First-principles data

Sc₃In₂Al₂N₇ (space group R3̄m) by vdW-DF-cx (remark: doubtful: it includes the strain energy of another functional's geometry) -> ΔEf -1.41 eV per atom
Ta3NbAs4 (space group C2) by mBEEF (remark: doubtful: it includes the strain energy of another functional's geometry) -> ΔEf -0.60 eV per atom
Ta₂VMnCo₂ (space group C2/m) by r2SCAN+rVV10 (remark: doubtful) -> ΔEf -0.19 eV per atom
CaZnSi (space group P6₃/mmc) by GGA-PBEsol -> ΔEf -0.48 eV per atom
CuNiSn (space group P4/nmm) by MACE-MPA-0 (machine-learned potential) -> ΔEf -0.09 eV per atom
Si₂GeC (space group Cm) by LAK -> ΔEf 0.97 eV per atom
beta-ZrSi (space group Cmcm) by r²SCAN -> ΔEf -0.98 eV per atom [experiment: ZrSi (orthorhombic): formation enthalpy = -35.4 kcal/mol]
HfPt₂ (space group I4/mmm) by BLYP -> ΔEf -1.12 eV per atom
Ag₂HfZn₃ (space group P4/mmm) by HSE (remark: doubtful: it includes the strain energy of another functional's geometry) -> ΔEf -0.09 eV per atom
HfTiNi6 (space group Cmmm) by r2SCAN+rVV10 -> ΔEf -0.40 eV per atom
AuAg (space group Pmmn) by mBEEF -> ΔEf -0.05 eV per atom [experiment: Ag0.5Au0.5 (alloy, Fm-3m): formation enthalpy = -0.95 kcal/mol (solid solution)]
LuCr₂Si₂ (space group I4/mmm) by BLYP (remark: doubtful: it includes the strain energy of another functional's geometry) -> ΔEf -0.29 eV per atom
Cd₆SSe₄Te (space group P3m1) by vdW-DF-C09 -> ΔEf -0.47 eV per atom
MnRhPtZn (space group F-43m) by PET-OMat-S (machine-learned potential) -> ΔEf -0.43 eV per atom
Ti₄As₄TeSe₃ (space group C2) by LDA (remark: doubtful: it includes the strain energy of another functional's geometry) -> ΔEf -0.90 eV per atom
LaYCu₂ (space group P4/mmm) by PET-OMat-S (machine-learned potential) -> ΔEf -0.19 eV per atom
Ag2Al2STeSe2 (space group C2) by PET-MAD-S 1.6 (machine-learned potential) -> ΔEf -0.70 eV per atom
Ta2CuAl3 (space group R-3m) by r²SCAN -> ΔEf -0.43 eV per atom
W₃Ru (space group Immm) by HSE (remark: doubtful: it includes the strain energy of another functional's geometry) -> ΔEf 0.16 eV per atom
Hg5Se4Te (space group R3m) by r2SCAN-L -> ΔEf -0.16 eV per atom
In3Ga2Al2Sb7 (space group R3m) by rVV10 (remark: doubtful: it includes the strain energy of another functional's geometry) -> ΔEf -0.09 eV per atom
TaRuZnNi (space group Pmmm) by SCAN (remark: doubtful: it includes the strain energy of another functional's geometry) -> ΔEf -0.25 eV per atom
TiRuPtAl (space group P4mm) by HSE (remark: doubtful: it includes the strain energy of another functional's geometry) -> ΔEf -1.09 eV per atom
BiCuOS (space group P4/nmm) by HSE -> ΔEf -0.71 eV per atom
HfAu₄Ga (space group Cmmm) by GGA-PBEsol -> ΔEf -0.40 eV per atom
PtAgCuAl3 (space group Pmm2) by vdW-DF-cx -> ΔEf -0.31 eV per atom
Mo₂CSi (space group P6₃/mmc) by revTPSS (remark: doubtful: it includes the strain energy of another functional's geometry) -> ΔEf -0.21 eV per atom
TiSnS4 (space group I-4) by LDA -> ΔEf -0.74 eV per atom
BaMn2BiAs (space group I4mm) by SevenNet-0 (machine-learned potential) (remark: not the ground state) -> ΔEf -0.38 eV per atom
Sc₂InGaN₄ (space group Cmmm) by r²SCAN -> ΔEf -1.07 eV per atom
CaYRu2Si2 (space group P4mm) by BEEF-vdW -> ΔEf -0.70 eV per atom
VCu₃ (space group Pm3̄m) by MACE-MPA-0 (machine-learned potential) -> ΔEf 0.23 eV per atom